Calculated properties

At the CCSD(T)//PBE0-D3(BJ) level, the gas-phase reaction Al(CH3)ClF → AlClF + CH3 (remark: not checked against measurements) shows a reaction enthalpy at 298 K of 351.3 kJ/mol. According to ωB97M(2)//PBE0-D3(BJ), the gas-phase reaction GeEtCl3 → GeHCl3 + C2H4 (remark: not checked against measurements) has a reaction enthalpy at 298 K of 145.6 kJ/mol. According to PW6B95-D3(BJ)//ωB97X-D3(BJ), the gas-phase ligand exchange AlF3 + AlCl3 → AlClF2 + AlCl2F (remark: not checked against measurements) has a reaction enthalpy at 298 K of -0.6 kJ/mol. At the PBE0-D3(BJ) level, the gas-phase reaction Ti(OtBu)4 + HF → TiF(OtBu)3 + tBuOH (remark: not checked against measurements) shows a reaction enthalpy at 298 K of -39.3 kJ/mol and a reaction entropy at 298 K and 1 bar of 30 J/(mol K). According to ωB97M-V//ωB97X-D3(BJ), the gas-phase oxygen transfer MoOCl3 + CO → MoCl3 + CO2 (remark: this method missed its lab check on transition metals' reaction enthalpies) has a reaction enthalpy at 298 K of 28.6 kJ/mol, a Gibbs energy of reaction at 100 °C and 1 bar of 33.8 kJ/mol, a Gibbs energy of reaction at 200 °C and 1 bar of 35.4 kJ/mol, a Gibbs energy of reaction at 300 °C and 1 bar of 37.1 kJ/mol and a Gibbs energy of reaction at 400 °C and 1 bar of 38.9 kJ/mol. According to ωB97M(2)//PBE0-D3(BJ), the gas-phase reaction Si2Cl6 → 2 SiCl3 (remark: not checked against measurements) has a reaction enthalpy at 298 K of 325.5 kJ/mol. At the rev-vdW-DF2//PBE0-D3(BJ) level, the gas-phase reaction Pt(MeCp)(CH3)3 → Pt(CH3)2 + cyclo[C(CH3)CH(CH3)CHCHCH] (remark: not checked against measurements) shows a reaction enthalpy at 298 K of 129.5 kJ/mol. According to ωB97M-V//ωB97X-D3(BJ), the gas-phase conversion of SiHCl<sub>3</sub> to SiHCl<sub>2</sub>SiHCl<sub>2</sub> via silylation by SiH<sub>2</sub>Cl<sub>2</sub> with release of HCl (remark: not checked against measurements) has a reaction enthalpy at 298 K of 104.3 kJ/mol, a Gibbs energy of reaction at 100 °C and 1 bar of 109.7 kJ/mol, a Gibbs energy of reaction at 200 °C and 1 bar of 111.8 kJ/mol, a Gibbs energy of reaction at 300 °C and 1 bar of 114.0 kJ/mol and a Gibbs energy of reaction at 400 °C and 1 bar of 116.1 kJ/mol. At the PW6B95-D3(BJ)//ωB97X-D3(BJ) level, the gas-phase ligand exchange Ga(CH3)3 + BCl3 → Ga(CH3)2Cl + BCl2CH3 (remark: not checked against measurements) shows a reaction enthalpy at 298 K of -92.4 kJ/mol. At the CCSD(T)//PBE0-D3(BJ) level, the gas-phase reaction Zr(OMe)4 + H2O → Zr(OH)(OMe)3 + MeOH (remark: not checked against measurements) shows a reaction enthalpy at 298 K of 11.8 kJ/mol. According to CCSD(T)//PBE0-D3(BJ), the gas-phase reaction Al(C2H5)2Cp → Al(C2H5)Cp + C2H5 (remark: not checked against measurements) has a reaction enthalpy at 298 K of 300.3 kJ/mol. According to CCSD(T)//PBE0-D3(BJ), the gas-phase reaction CHF3 → CHF2 + F (remark: not checked against measurements) has a reaction enthalpy at 298 K of 527.9 kJ/mol.